formula & functional & remark & result \\
\hline
amorphous Ge34Se43Te23 & r2SCAN+rVV10 & a learned potential made the glass; this method failed its lab check; its conductivities tend to be low & 600 K thermal conductivity by the Allen-Feldman (AF) method 0.141 W/m-K \\
amorphous In57Zn43 oxide & r2SCAN+rVV10 & a learned potential made the glass & average In Born effective charge Z* 3.19 e; average O Born effective charge Z* -2.12 e; average Zn Born effective charge Z* 2.12 e \\